At the B3LYP-D4/C-PCM with no outer waters level, [CoCl₃(OH)(H₂O)₂]- in aqueous media (singlet state, octahedral geometry) (remark: a closed shell was kept, though an open one is lower) shows a length of the shortest Co–Cl bond of 2.254 Å, a max. Co-Cl bond distance of 2.323 Å, a Co–OH bond length of 1.881 Å and a Co–O(water) bond distance of 2.000 Å.